PBEsol run on YZn₂Ga, (101̄0) slab, about 7 Å thick, orientation given in the ordered crystal's axes, with lanthanum in place of the outermost yttrium finished: density of states N(E) averaged over approximately EF ± 0.2 eV = 0.543 states/eV per atom
WC run on Ru (R3̄m), (112̄0) surface plane, 6.7 Å thick layer finished: density of states N(E) averaged over approximately EF ± 0.2 eV = 1.296 states/eV per atom
PBEsol+SOC run on FeRhNi2 (I4/mmm), (100) surface, 3.6 Å film finished: density of states N(E) averaged over approximately EF ± 0.2 eV = 1.329 states/eV per atom, largest single-site spin moment (m_max) = 3.065 μ_B, maximum magnitude of the site-projected orbital moment = 0.068 μ_B
BEEF-vdW run on SrMgAg₂Zn₂ (P3̄m1), (101̄0) surface plane, 11.7 Å thick layer (remark: doubtful) finished: density of states N(E) averaged over approximately EF ± 0.2 eV = 0.444 states/eV per atom
r2SCAN run on Ti₆CSb₂ (Fm3̄m), (111) surface plane, 19.1 Å thick layer finished: density of states N(E) averaged over approximately EF ± 0.2 eV = 0.957 states/eV per atom
HSE12s run on La₅RuSn₂ (Pbam), (010) surface plane, 12.5 Å thick layer finished: density of states N(E) averaged over approximately EF ± 0.2 eV = 0.858 states/eV per atom
HSEsol run on Nb8In (I4/mmm), (100) surface, 19.7 Å film finished: density of states N(E) averaged over approximately EF ± 0.2 eV = 0.827 states/eV per atom
PBEsol run on Au₃In₄Sb₂ (Immm), (010) surface plane, 9.4 Å thick layer finished: density of states N(E) averaged over approximately EF ± 0.2 eV = 0.382 states/eV per atom
HSE06 run on AgZn4 (I4/m), (110) surface, 8.7 Å film (remark: doubtful) finished: density of states N(E) averaged over approximately EF ± 0.2 eV = 0.232 states/eV per atom
r2SCAN run on TiTa2Nb6 (C2/m), (001) surface, 10.0 Å film finished: density of states N(E) averaged over approximately EF ± 0.2 eV = 1.390 states/eV per atom
r2SCAN run on Y₂C (P3̄m1), (112̄0) surface plane, 8.9 Å thick layer finished: density of states N(E) averaged over approximately EF ± 0.2 eV = 0.727 states/eV per atom
PBEsol run on Co4PdNi (P3m1), (11-20) surface, 6.3 Å film finished: density of states N(E) averaged over approximately EF ± 0.2 eV = 1.154 states/eV per atom, spin polarisation in the vicinity of the Fermi level = -71.41 %, largest single-site spin moment (m_max) = 1.979 μ_B
WC run on AuAg₂ (Immm) finished: density of states N(E) averaged over approximately EF ± 0.2 eV = 0.265 states/eV per atom, ⟨vF⟩ = 11.76 10⁵ m/s
HSE06 run on SrNiCuSi (R3m), (112̄0) surface plane, 6.1 Å thick layer finished: density of states N(E) averaged over approximately EF ± 0.2 eV = 0.522 states/eV per atom
N12 run on K₂TiF₅ (Immm) finished: density of states N(E) averaged over approximately EF ± 0.2 eV = 0.368 states/eV per atom, spin polarisation in the vicinity of the Fermi level = 100 %, largest single-site spin moment (m_max) = 0.887 μ_B
PBEsol run on TaCo₂In (Fm3̄m) finished: density of states N(E) averaged over approximately EF ± 0.2 eV = 0.446 states/eV per atom, ⟨vF⟩ = 2.813 10⁵ m/s, spin polarisation in the vicinity of the Fermi level = 8.57 %, largest single-site spin moment (m_max) = 0.997 μ_B